DFT results

Crystal & Symmetry & Case & Theory & Result \\
\hline
Al2SeO6 & Pnnm & - & r²SCAN & shear modulus 119 GPa; tensile modulus 291 GPa \\
G-type Nd2Si2O7(101) & - & - & r²SCAN & surface energy 1.0 J m⁻² \\
Cu2ZnGeTe4 & I-42m & temperature: 300, bands: hse06, doping: 20 & Boltzmann transport at a constant relaxation time (r2SCAN's bands fitted to HSE06's, with spin-orbit coupling) & thermopower at 300 K for hole doping of 10²⁰ cm⁻³ within the constant scattering time approximation 79 uV/K; p-type conductivity mass at 300 K and a doping level of 10²⁰ cm⁻³ 0.43 m0; Nv*K* for holes (p = 10²⁰ cm⁻³, T = 300 K) 1.6; peak thermoelectric power factor (PF) for holes at 300 K with a constant relaxation time of 10 fs 4.3 μW/(cm K²); best-axis power factor S²σ at optimal hole doping at 300 K for a relaxation time of 10 fs 4.8 μW/(cm K²); thermoelectric power factor (PF) anisotropy ratio, best/worst axis, with hole doping optimised for the best axis (T = 300 K) 1.2 \\
Au2SnSb & Pmmn & - & r²SCAN & net magnetic moment μ 0.0 μ_B/atom \\
Cu6HfTaTe7I & R3m & - & HSE06 & computed Eg (direct) 2.07 eV \\
Cd3Te2S & Cmc21 & - & HSE06 & minimum vertical separation between the two lowest conduction bands near the CBM (HSE06, up to 5 eV) 0.97 eV; averaged effective mass of the heavier carrier type with the HSE06 hybrid functional 0.92 m0 \\
CH3NH3Na2InSi(BF4)2F6 & P1 & - & r²SCAN & ρ_calc 2.35 g/cm^3; energy above the lowest-energy combination of other phases 48 meV/atom; cohesive energy 4.46 eV atom⁻¹ \\
Sr2MgF6 & P-3m1 & - & r2SCAN0 & V/N 12 Å³/atom \\
Ga2(SeO4)3 & R-3 & - & HSE06 & V/N 14 Å³/atom \\
Si18BC16N & Pm & - & r²SCAN & net magnetic moment μ 0.0 μ_B/atom \\
TiNbRu2 & P4/mmm & - & r²SCAN & ΔHf -0.5 eV atom⁻¹ \\
BS & R-3m & temperature: 300 & Boltzmann equation in r2SCAN+rVV10 & mean phonon Γ/ω (r2SCAN+vdW, 300 K) 0.2 %; fractional contribution of intermode tunnelling to κph at T = 300 K from the phonon Boltzmann equation in r2SCAN 0.11 % \\